Calculated properties

According to ωB97M(2)//PBE0-D3(BJ), the gas-phase reaction La(OH)3 → La(OH)2 + OH (remark: not checked against measurements) has a bond strength as the dissociation enthalpy at T = 298 K of 500.9 kJ/mol.
According to r2SCAN-D4//PBE0-D3(BJ), the gas-phase reaction LaCp2(iBu) → LaCp2 + iBu (remark: not checked against measurements) has a bond strength as the dissociation enthalpy at T = 298 K of 239.2 kJ/mol.
According to CCSD(T)//PBE0-D3(BJ), the gas-phase reaction SnMe3(SiCl3) → SnMe3 + SiCl3 has a bond strength as the dissociation enthalpy at T = 298 K of 295.1 kJ/mol.
According to CCSD(T)//PBE0-D3(BJ), the gas-phase reaction TaCl4(NHEt) → TaCl4 + NHEt (remark: not checked against measurements) has a bond strength as the dissociation enthalpy at T = 298 K of 341.2 kJ/mol.
At the CCSD(T)//PBE0-D3(BJ) level, the gas-phase reaction In(SiCl3)Cl2 → InCl2 + SiCl3 (remark: not checked against measurements) shows a bond strength as the dissociation enthalpy at T = 298 K of 246.0 kJ/mol.
At the ωB97M-V//PBE0-D3(BJ) level, the gas-phase reaction Ba(allyl)2 → Ba(allyl) + allyl (remark: not checked against measurements) shows a bond strength as the dissociation enthalpy at T = 298 K of 248.1 kJ/mol, a Gibbs free energy change of the reaction at 298 K and 1 bar of 199 kJ/mol, a Gibbs free energy change of the reaction at 500 K and 1 bar of 163 kJ/mol and a Gibbs free energy change of the reaction at 700 K and 1 bar of 128 kJ/mol.
At the PBE0-D3(BJ) level, the gas-phase reaction IrCp(CO)(NCMe) → IrCp(CO) + MeCN (NCMe: acetonitrile) (remark: not checked against measurements; a ground state's spin is unsure) shows a bond strength as the dissociation enthalpy at T = 298 K of 163.0 kJ/mol and a ΔS_rxn at 298 K and 1 bar of 154 J/(mol K).
At the r2SCAN-D4//PBE0-D3(BJ) level, the gas-phase reaction Cu(Me-amd) → Cu + Me-amd (Me-amd: N,N'-dimethylacetamidinato) (remark: not checked against measurements) shows a bond strength as the dissociation enthalpy at T = 298 K of 248.1 kJ/mol.
At the CCSD(T)//PBE0-D3(BJ) level, the gas-phase reaction SiH3(NH2) → SiH2(NH2) + H shows a bond strength as the dissociation enthalpy at T = 298 K of 380.0 kJ/mol.
According to r2SCAN-D4//PBE0-D3(BJ), the gas-phase reaction Pt(CO)3(PF3) → Pt(CO)2(PF3) + CO (remark: not checked against measurements) has a bond strength as the dissociation enthalpy at T = 298 K of 85.8 kJ/mol.
According to ωB97M-V//PBE0-D3(BJ), the gas-phase reaction Rh(EtCp)(CO)2 → Rh(EtCp)(CO) + CO (remark: not checked against measurements; a ground state's spin is unsure) has a bond strength as the dissociation enthalpy at T = 298 K of 207.2 kJ/mol, a Gibbs free energy change of the reaction at 298 K and 1 bar of 160 kJ/mol, a Gibbs free energy change of the reaction at 500 K and 1 bar of 127 kJ/mol and a Gibbs free energy change of the reaction at 700 K and 1 bar of 95 kJ/mol.
According to ωB97M-V//PBE0-D3(BJ), the gas-phase reaction AuI → Au + I (remark: not checked against measurements) has a bond strength as the dissociation enthalpy at T = 298 K of 215.9 kJ/mol, a Gibbs free energy change of the reaction at 298 K and 1 bar of 189 kJ/mol, a Gibbs free energy change of the reaction at 500 K and 1 bar of 170 kJ/mol and a Gibbs free energy change of the reaction at 700 K and 1 bar of 151 kJ/mol.
According to ωB97M(2)//PBE0-D3(BJ), the gas-phase reaction WO2Br2 → WOBr2 + O (remark: not checked against measurements; a ground state's spin is unsure) has a bond strength as the dissociation enthalpy at T = 298 K of 689.6 kJ/mol.
At the ωB97M(2)//PBE0-D3(BJ) level, the gas-phase reaction Mg(NiPr2)2 → Mg(NiPr2) + NiPr2 (remark: not checked against measurements) shows a bond strength as the dissociation enthalpy at T = 298 K of 301.2 kJ/mol.
According to CCSD(T)//PBE0-D3(BJ), the gas-phase reaction RuCpCl(CO)2 → RuCpCl(CO) + CO has a bond strength as the dissociation enthalpy at T = 298 K of 145.9 kJ/mol.
At the PBE0-D3(BJ) level, the gas-phase reaction GeCl2(NH2)2 → GeCl2(NH2) + NH2 (remark: not checked against measurements) shows a bond strength as the dissociation enthalpy at T = 298 K of 343.0 kJ/mol and a ΔS_rxn at 298 K and 1 bar of 169 J/(mol K).